First-principles data

LaBr<sub>3</sub> → LaBr<sub>2</sub> + Br (gas phase) by r2SCAN-D4//ωB97X-D3(BJ) (remark: not checked against measurements) => bond dissociation energy at 0 K 4.67 eV
surface reaction CHNH_ads → CNH_ads + H_ads on RhAl(110), Al/Rh termination by harmonic transition-state theory on optB88-vdW//rev-vdW-DF2 (remark: the same calculation in rev-vdW-DF2 missed its lab check on barriers) => 200 °C forward rate constant, log10(k/s⁻¹) 1.8, 300 °C forward rate constant, log10(k/s⁻¹) 3.9, 400 °C forward rate constant, log10(k/s⁻¹) 5.3, 300 °C reverse rate constant per site at unit coverages, log10(k/s⁻¹) 1.0
B at the Σ7 (321)[-111] symmetric tilt grain boundary in fcc Ir, interstitial, 1.21 solute atoms per nm² by PBEsol with spin–orbit coupling + Landauer transport (remark: the same calculation in r2SCAN missed its lab check on pure metals' clean boundaries; may not be converged) => solute-induced increase in specific grain boundary resistance -0.039 fΩ m², resistance–area product (RA) 0.703 fΩ m², average probability of electron reflection 57.4 %, Landauer conductance per unit area 0.8154 ×10¹⁵ S/m²
first intermediate (IM1) in the aqueous reaction of the HF<sub>2</sub>⁻ ion with SiH(OH)<sub>2</sub>-NHSiH<sub>3</sub> (silicon nitride cluster model, Si-N cleavage), 3 further explicit waters, etchant at 1 mol/L, associative path; at this point: adduct by B3LYP-D4/C-PCM => Si–N_LG distance (LG: leaving group) 1.760 angstrom, new Si–F bond length 1.735 angstrom, new bond–leaving group bond angle 91 °
methylated amorphous SiO2 (a model of SiOCH), with 2.8 Si-CH3 and 1.4 OH per nm², carrying the product of O-H* + Ru(PhEt)(Et-chd) → O-Ru(PhEt)(Et-chd·H)*, reaction Ru(PhEt)(Et-chd·H)* + H2 → Ru(Et-chd·H)(H2)* + PhEt (with further changes of bonds), 1.45 nm² cell by optB88-vdW//r2SCAN+rVV10 (remark: not checked against measurements; a lower path may exist; a structure isn't fully relaxed; an unconfirmed saddle; one patch of a glass that a learned potential made; the saddle may be that of another motion; the slab may have a lower form) => barrier height measured from the adsorbed state 1.21 eV, transition-state energy relative to the separated reactants 1.13 eV
an O vacancy near the interface of SiO2 on Si3N4, 1.4 Å into the amorphous SiO2 from interface 2, at a site bonded to 2 Si by DFT-HSE06 (remark: one site in one model; the defect moves or rebonds away from this site; this method missed its lab check; includes rebonding) => 1D configuration coordinate offset ΔQ, charge states +2/0 14.8 amu^½ Å
Au_Se in free-standing monolayer InSe by r2SCAN+rVV10 with spin–orbit coupling (remark: the same atoms are lower as another defect; such values missed their lab check) => (+/0) level relative to the valence band maximum 1.16 eV, (+/0) level's depth below the conduction band minimum 0.89 eV, (+1/0) charge transition level relative to the vacuum level -5.08 eV
the gas-phase dissociation Co(CO)2(NO)⁺ → Co(CO)2⁺ + NO by ωB97M-V//ωB97X-D3(BJ) (remark: not checked against measurements; unsure, as CCSD(T) disagrees; spin-contaminated) => E<sub>diss</sub> at 0 K 0.90 eV
pair of neutral Be and Tc atoms in vacuum, lowest state found, E(AB) − E(A) − E(B) by scalar-relativistic PBE0 (remark: not checked against measurements) => two-body interaction energy at 0.1 Å separation 11637.6 eV, two-body interaction energy at 0.125 Å separation 8009.2 eV, two-body interaction energy at 0.15 Å separation 5789.4 eV, two-body interaction energy at 0.2 Å separation 3388.4 eV, two-body interaction energy at 0.25 Å separation 2200.8 eV, two-body interaction energy at 0.3 Å separation 1491.4 eV
the hcp Ru(0001) / 4 atomic planes of rock-salt TaC(001) / hcp Ru(0001) junction, listed from the bottom up, matched at 5:3:5 surface cells, strained by up to 2.5%, each crystal's close-packed rows turned from the last one's by 14° then 14° by PBEsol + Landauer transport (remark: the same calculation in r2SCAN missed its lab check on sharp joins of pure metals; an idealized interface; a lower structure may exist) => resistance–area product (RA) 1.73 fΩ m², average probability of electron reflection 74.7 %, Landauer conductance per unit area 0.4312 ×10¹⁵ S/m²
vacancy-compensated Y-doped Pca2₁ Hf<sub>0.5</sub>Zr<sub>0.5</sub>O<sub>2</sub>, Y on 6.25% of cation sites and vacancies on 1.56% of O sites, Hf<sub>15</sub>Zr<sub>15</sub>Y<sub>2</sub>O<sub>63</sub> SQS supercell, one configuration, matched to the polar phase's (001) plane at 0% biaxial strain, own lowest-energy orientation by DFT (LDA) (remark: not checked against measurements) => theoretical band gap (counting any defect levels) 3.4 eV
SiF4 adsorbed on bare θ-TaN(0001), ending in Ta, coverage 1.12 per nm², intact by r2SCAN+rVV10 (remark: the surface is metastable, as it has a lower form; at best metastable, as a reacted form is lower in r2SCAN+rVV10) => length of the shortest adsorbate-to-surface F-Ta bond 2.19 angstrom, largest Δd(Si-F) on adsorption 0.183 angstrom
a-InGaZnO (In:Ga:Zn = 2:1:2), O atom (neighbours Zn at 1.93 Å (which has 4 O), In at 2.09 Å (5 O), In at 2.14 Å (6 O); 2.01 Å from the defect) at an O vacancy (charge +2; the missing O was bonded to 2 In and 2 Zn; nearest metals Zn at 1.8 Å, In at 2.3 Å, Zn at 2.9 Å, In at 2.9 Å and Zn at 3.2 Å), 1 eV broadening, energies calibrated against the measured ZnO peak by LAK with a full core hole on r2SCAN geometries (remark: such values missed their lab check; a learned potential made the glass) => O K-edge onset energy (σ = 0.25 Mb) 530.81 eV, centre of gravity of the oxygen K-edge X-ray absorption spectrum over 528–548 eV 538.20 eV, position of the 1st of 6 absorption peaks at the O K edge 531.8 eV, absorption peak position E<sub>peak</sub> at the O K edge (peak 2 of 6) 533.8 eV, O K-edge XAS peak energy E<sub>peak</sub> (3rd of 6) 537.5 eV, oxygen K-edge absorption peak energy (4th of 6 peaks) 539.2 eV
β-phase Si<sub>3</sub>N<sub>4</sub> (0001) surface with areal densities of 6.0 NH<sub>2</sub>/nm² and 6.0 NH/nm², band of the bend of NH bonded to two Si (the highest in wavenumber of 4 such; one mode per cell) at the reacting site after the step N-H* + Si(nPr)Cl3 → N-Si(nPr)Cl2* + HCl, 1.5 nm² surface cell by DFT-PBEsol (remark: such values missed their lab check in r2SCAN+rVV10; the product may have lower forms) => ν̃_harm 1257 cm⁻¹
COH* → OH* + C* on Si-terminated Mo<sub>5</sub>Si<sub>3</sub>(110) by optB88-vdW//rev-vdW-DF2 (remark: not checked against measurements) => reaction energy at infinite separation of the adsorbed species -0.33 eV
rutile titanium dioxide, substitutional Fe impurity at the Ti site (FeTi), charge +2, spin 2, about Cs symmetry, nucleus: Ti with 6 O at 1.86 to 2.08 Å, 2.98 Å from the atom with the most spin by r2SCAN on HSE06 geometries (remark: hardly checked against measurements for such a metal; in a test radical the isotropic part was over 25% off the all-electron value) => ⁴⁷Ti Fermi contact term a<sub>iso</sub> -2.25 MHz, A<sub>dip</sub>(⁴⁷Ti) (A∥ = A<sub>iso</sub> + 2A_dip) -0.48 MHz